{"formula": "tetragonal NiPd₂Ta", "sg": "No. 123", "xc": "HSE12s", "calculated E_gap [eV]": 0.0}
{"formula": "tetragonal CsKLi₄Rb₂Te₄", "sg": "No. 107", "case": "-0.75% biaxial strain in the (001) plane", "xc": "r2SCAN", "cell volume per atom [Å^3/atom]": 33}